First-principles data

## anatase TiO2 supercell of 8 formula units with 1 Ti replaced by In and 1 Li added interstitially, stress-free Cm structure, most stable atomic arrangement found
r²SCAN+rVV10 results
remark: not checked against measurements
mean titanium–ligand distance: 1.948 Å
effective coordination number of Ti: 5.8
mean indium–ligand distance: 2.119 Å
effective coordination number of In: 5.9
mean lithium–ligand distance: 1.945 Å
effective coordination number of Li: 4.5

## anatase polymorph of TiO2 with 2 Al and 1 Mo incorporated substitutionally at Ti sites for every 8 formula units, stress-free Cm structure, most stable atomic arrangement found
r²SCAN+rVV10 results
remark: not checked against measurements
mean titanium–ligand distance: 1.937 Å
effective coordination number of Ti: 5.8
mean aluminum–ligand distance: 1.902 Å
effective coordination number of Al: 5.9
mean molybdenum–ligand distance: 1.903 Å
effective coordination number of Mo: 5.9

## rutile TiO2 with 2 In for Ti and 2 F for O in 8 formula units, lowest arrangement found, stress-free, space group Amm2
r²SCAN+rVV10 results
remark: not checked against measurements
mean titanium–ligand distance: 1.931 Å
shortest bond distance involving titanium: 1.822 Å
effective coordination number of Ti: 5.5
maximum displacement d_max of Ti from its ideal site: 0.28 Å
mean indium–ligand distance: 2.144 Å
shortest bond distance involving indium: 2.133 Å

## anatase polymorph of TiO2 with 2 Sc and 1 Mo incorporated substitutionally at Ti sites for every 16 formula units, space group P-4m2, lowest-energy configuration sampled, fully relaxed at zero pressure
r²SCAN+rVV10 results
remark: not checked against measurements
mean titanium–ligand distance: 1.946 Å
shortest bond distance involving titanium: 1.902 Å
effective coordination number of Ti: 5.9
maximum displacement d_max of Ti from its ideal site: 0.13 Å
mean scandium–ligand distance: 2.059 Å
shortest bond distance involving scandium: 2.015 Å

## brookite TiO2 with 3 Si for Ti in 8 formula units, one quasi-random cell, stress-free, space group P1
r²SCAN+rVV10 results
remark: not checked against measurements; the brookite cell's phonons weren't tested
mean titanium–ligand distance: 1.931 Å
effective coordination number of Ti: 5.8
mean silicon–ligand distance: 1.797 Å
effective coordination number of Si: 5.9

## (La, Na) co-doped Ruddlesden-Popper Sr3Ti2O7 (2 La and 2 Na on Sr sites per 2 formula units), lowest arrangement found, stress-free, space group Cc
r²SCAN+rVV10 results
remark: not checked against measurements
mean titanium–ligand distance: 1.930 Å
shortest bond distance involving titanium: 1.772 Å
effective coordination number of Ti: 5.6
maximum displacement d_max of Ti from its ideal site: 0.25 Å
maximum displacement d_max of O from its ideal site: 0.35 Å

## aluminum- and fluorine-doped TiO2 anatase (1 Al in place of titanium and 1 F in place of oxygen in 8 formula units), stress-free Cm structure, most stable atomic arrangement found
r²SCAN+rVV10 results
remark: not checked against measurements
mean titanium–ligand distance: 1.938 Å
shortest bond distance involving titanium: 1.811 Å
effective coordination number of Ti: 5.8
maximum displacement d_max of Ti from its ideal site: 0.16 Å
mean aluminum–ligand distance: 1.883 Å
shortest bond distance involving aluminum: 1.845 Å

## TiO2:Y,F (rutile, 1 Y_Ti + 1 F_O in 16 f.u.), stress-free Cm structure, most stable atomic arrangement found
r²SCAN+rVV10 results
remark: not checked against measurements; the rutile cell can't hold a distortion that may lower it
mean titanium–ligand distance: 1.953 Å
shortest bond distance involving titanium: 1.811 Å
effective coordination number of Ti: 5.8
maximum displacement d_max of Ti from its ideal site: 0.21 Å
mean yttrium–ligand distance: 2.176 Å
shortest bond distance involving yttrium: 2.138 Å

## a (110) superlattice of rutile TiO2 and GeO2, 3 and 1 cation planes in turn, stress-free, space group Pmmm
r²SCAN+rVV10 results
remark: not checked against measurements
mean titanium–ligand distance: 1.945 Å
shortest bond distance involving titanium: 1.930 Å
effective coordination number of Ti: 6
maximum displacement d_max of Ti from its ideal site: 0.04 Å
mean germanium–ligand distance: 1.917 Å
shortest bond distance involving germanium: 1.898 Å

## TiO2:In,F (rutile, 1 In_Ti + 1 F_O in 8 f.u.), stress-free Cm structure, most stable atomic arrangement found
r²SCAN+rVV10 results
remark: not checked against measurements
mean titanium–ligand distance: 1.943 Å
shortest bond distance involving titanium: 1.795 Å
effective coordination number of Ti: 5.7
maximum displacement d_max of Ti from its ideal site: 0.20 Å
mean indium–ligand distance: 2.124 Å
shortest bond distance involving indium: 2.086 Å

## 8-formula-unit anatase TiO2 cell containing 2 Sc_Ti and 1 oxygen vacancy (V_O), relaxed to zero stress, lowest-energy configuration sampled, SG P1
r²SCAN+rVV10 results
remark: not checked against measurements; the anatase cell is probably only metastable; the anatase cell is partly reconstructed
mean titanium–ligand distance: 1.900 Å
shortest bond distance involving titanium: 1.707 Å
effective coordination number of Ti: 4.8
maximum displacement d_max of Ti from its ideal site: 0.60 Å
mean scandium–ligand distance: 2.108 Å
shortest bond distance involving scandium: 2.011 Å

## Sc/Ta co-substituted rutile TiO2 (2 Sc and 2 Ta per 8 f.u., each replacing one Ti), lowest arrangement found, stress-free, space group Imma
r²SCAN+rVV10 results
remark: not checked against measurements
mean titanium–ligand distance: 1.958 Å
shortest bond distance involving titanium: 1.861 Å
effective coordination number of Ti: 5.7
maximum displacement d_max of Ti from its ideal site: 0.13 Å
mean scandium–ligand distance: 2.084 Å
shortest bond distance involving scandium: 2.082 Å

## anatase TiO2 supercell of 8 formula units with 1 Ti replaced by Nd and 1 H added interstitially, relaxed to zero stress, lowest-energy configuration sampled, SG P1
r²SCAN+rVV10 results
remark: not checked against measurements
mean titanium–ligand distance: 1.940 Å
effective coordination number of Ti: 5.7
mean neodymium–ligand distance: 2.318 Å
effective coordination number of Nd: 5.7
mean hydrogen–ligand distance: 0.976 Å
effective coordination number of H: 1

## TiO2:Ge (rutile, 1 Ge_Ti in 8 f.u.), C2/m phase, (001) film, biaxial strain of 0%
r²SCAN+rVV10 results
remark: not checked against measurements
mean titanium–ligand distance: 1.950 Å
shortest bond distance involving titanium: 1.883 Å
effective coordination number of Ti: 5.9
maximum displacement d_max of Ti from its ideal site: 0.10 Å
mean germanium–ligand distance: 1.904 Å
shortest bond distance involving germanium: 1.888 Å

## TiO2 (anatase, 8 f.u. cell, 2 Sn in place of Ti), C2/m, one SQS, σij = 0
r²SCAN+rVV10 results
remark: not checked against measurements
mean titanium–ligand distance: 1.952 Å
effective coordination number of Ti: 5.9
mean tin–ligand distance: 2.039 Å
effective coordination number of Sn: 6

## α-PbO2-type TiO2 with 1 Ca for Ti and 2 F for O in 8 formula units, lowest arrangement found, stress-free, space group P1
r²SCAN+rVV10 results
remark: not checked against measurements; the α-PbO2-type cell's phonons weren't tested
mean titanium–ligand distance: 1.923 Å
effective coordination number of Ti: 5.1
mean calcium–ligand distance: 2.229 Å
effective coordination number of Ca: 5.8